hydroxylated monoclinic HfO2(-111), with 2.3 terminal OH and 2.3 bridging OH per nm², tetrakis(dimethylamido)hafnium adsorbed on a full inhibitor layer of aniline (bound by aniline + OH* → C6H6N* + H2O; 4.6 per nm²), less one molecule per cell,, 1.31 nm² cell / transition-state theory on optB88-vdW//r2SCAN+rVV10 (remark: not checked against measurements; with estimated vibrations) / Arrhenius activation energy of molecular desorption (250 °C) 0.84 eV / log10 of the rate constant of molecular desorption in s⁻¹ (150 °C) 9.1 / log10 of the rate constant of molecular desorption in s⁻¹ (250 °C) 11.0 / log10 of the rate constant of molecular desorption in s⁻¹ (350 °C) 12.3
methylated amorphous SiO2 (a model of SiOCH), with 2.8 Si-CH3 and 1.4 OH per nm², dicobalt hexacarbonyl tert-butylacetylene adsorbed, 1.45 nm² cell / transition-state theory on optB88-vdW//r2SCAN+rVV10 (remark: not checked against measurements; one patch of a glass that a learned potential made; the slab may have a lower form) / Arrhenius activation energy of molecular desorption (250 °C) 0.86 eV / log10 of the rate constant of molecular desorption in s⁻¹ (150 °C) 8.2 / log10 of the rate constant of molecular desorption in s⁻¹ (250 °C) 10.2 / log10 of the rate constant of molecular desorption in s⁻¹ (350 °C) 11.5 / log10 of the rate constant of molecular desorption in s⁻¹ (450 °C) 12.4